First-principles data

[r²SCAN] Ba2Th3CSb3 (space group P63/mcm): computed band-gap energy = 0.00 eV